Computed values

In5Ga2Te5Se2 (#1), neutral Se vacancy (V_Se) (next to 6 In), supercell size: 42 atoms, reference: pure elements
functional: PBEsol
remark: doubtful
formation energy E_f: 1.50 eV

CuF3 (Im-3), neutral F vacancy, 32-atom cell, F-rich
functional: r2SCAN
formation energy E_f: 1.53 eV

Mg4La2PtCu (#38), neutral La vacancy (V_La) (next to 10 Mg and 3 Pt), supercell size: 32 atoms, reference: pure elements
functional: AM05
remark: doubtful: it includes the strain energy of another functional's geometry
formation energy E_f: 2.66 eV

HfRe3S4Te4 (R3m), neutral Hf interstitial, 24-atom cell, from the pure elements
functional: PBEsol
formation energy E_f: 0.09 eV

Pd3As (#1), neutral As-on-Pd antisite (As_Pd) (14-fold site), Pd-rich limit, 32-atom supercell
functional: HSE06
remark: doubtful: it includes the strain energy of another functional's geometry
formation energy E_f: 3.66 eV

AgCuFe2O4 (#187), neutral O vacancy (V_O) (3-fold site), supercell size: 32 atoms, reference: pure elements
functional: PBEsol
remark: doubtful: it relaxed to a cell whose proportions differ from the given one's by over 8%
formation energy E_f: 3.03 eV

GeSi3C3Sn (#156), neutral C vacancy (V_C) (site 2 of 6), supercell size: 48 atoms, reference: pure elements
functional: PBEsol
formation energy E_f: 2.65 eV

Y3Pd2 (#127), neutral Pd-on-Y antisite (Pd_Y) (4-fold site), Pd-rich limit, 30-atom supercell
functional: PBEsol
formation energy E_f: -2.04 eV

TaNb2VN4 (#187), neutral Nb-on-vanadium antisite (Nb_V), supercell size: 32 atoms, reference: pure elements
functional: HSE06
remark: doubtful: it includes the strain energy of another functional's geometry
formation energy E_f: -0.49 eV

Rb2CN2 (#12), neutral Rb interstitial (Rb_i), supercell size: 35 atoms, reference: pure elements
functional: revTPSS
remark: doubtful: it includes the strain energy of another functional's geometry
formation energy E_f: 3.28 eV

ordered GaTe0.125Se0.75S0.125 (#156), neutral Se vacancy (V_Se) (site 5 of 6), supercell size: 48 atoms, reference: pure elements
functional: LDA
remark: doubtful: it includes the strain energy of another functional's geometry
formation energy E_f: 2.94 eV

Mo2CSi (P-6m2), neutral Si vacancy, 36-atom cell, from the pure elements
functional: r2SCAN
formation energy E_f: 1.52 eV

FeCoAl (#156), neutral Fe-on-Co antisite (Fe_Co) (8-fold site), supercell size: 36 atoms, reference: pure elements
functional: mBEEF
remark: doubtful: it includes the strain energy of another functional's geometry
formation energy E_f: 0.28 eV

TiPt9Pd2 (#123), neutral Pd vacancy (V_Pd), supercell size: 24 atoms, reference: pure elements
functional: r2SCAN+SOC
remark: doubtful: it includes the strain energy of another functional's geometry
formation energy E_f: 0.85 eV

ScRu6P4 (#187), neutral P vacancy (V_P) (6-fold site), supercell size: 33 atoms, reference: pure elements
functional: PBEsol
formation energy E_f: 4.70 eV

Zr3Ta3Al2C4 (P3m1), neutral Zr vacancy (site 1 of 3), 36-atom cell, from the pure elements
functional: HSE06
remark: doubtful: it includes the strain energy of another functional's geometry
formation energy E_f: 5.45 eV